Calculated properties

Within PBEsol, Al1 As3 In5 N3 (space group P3m1) is found to have a compression modulus of 82 GPa. Within PBEsol, Cd2 Cu1 Pt3 (space group P-3m1) is found to have a compression modulus of 184 GPa. Within PBEsol, Al2 Ga1 N3 (space group Cmc2<sub>1</sub>) is found to have a compression modulus of 198 GPa. Within PET-OMAD-S (machine-learned potential), Cd4LaY (space group F-43m) is found to have a compression modulus of 61 GPa.